formula; space group; method; result; observed
SSeZn2; No. 115; HSE06; theoretical least direct gap 2.76 eV; -
C2K2MgO6; No. 166; HSE06; theoretical least direct gap 6.09 eV; -
HgSe4Zn3; No. 31; HSE06; "theoretical least direct gap 1.60 eV; density 6.01 g/cm³; energy above competing phases 10 meV/atom"; -
CaGeO3 wollastonite; P-1; HSE06; "theoretical least direct gap 5.56 eV; theoretical band gap with spin-orbit coupling 5.43 eV; density 3.66 g/cm³; energy above competing phases -14 meV/atom"; density 3.75 g/cm³ (wollastonite type)